Crystal  System  Method  Remark  Bond length N-Si [Å]  Bond length N-S (to the adsorbate) [Å]
pristine β-Si₃N₄(0001)  surface N atom (bonded to 2 Si, and to S of the adsorbate; 0.2 Å below the adsorbate-free surface's top heavy atom) beside reacted EtSH (split into C2H5S (on N and Si) and H (on Si)), adsorption density 0.67 nm⁻²  r2SCAN+rVV10  the surface is metastable, as it has a lower form; other products may be lower  1.77  1.69